At the DFT-HSE06 level, trigonal Hg4SiGe3Te4 in P3m1, #156 (remark: doubtful: it includes the strain energy of another functional's geometry) shows a mixing energy relative to HgGeTe and HgSiTe in the P3m1 structure of 0.135 meV/atom.